Simulation summary

With r²SCAN, we obtain for orthorhombic NbRhPt₄ (Cmmm, orthorhombic) a μ_0M_s of 0.054 T and a spin polarization at the Fermi level of -8 %.